Calculated properties

formula & system & method & remark & specific resistance added to the clean boundary's [fΩ m²] & specific resistance [fΩ m²] & mean electron reflection probability (incident from the (1 -5 5) grain) [%] & mean electron reflection probability (incident from the (-7 -1 1) grain) [%] & Landauer conductance per area [×10¹⁵ S/m²] \\
\hline
O solute in an interstitial site of the asymmetric Σ17 (61.9°) (1 -5 5)/(-7 -1 1) grain boundary of bcc Mo & site ranked 2 of 60 from the most stable by a learned potential, 0.71 solute atoms per nm² & PBEsol + Landauer transport & the same calculation in r2SCAN missed its lab check on pure metals' clean boundaries & 0.052 & 0.951 & 53.0 & 55.3 & 0.5698 \\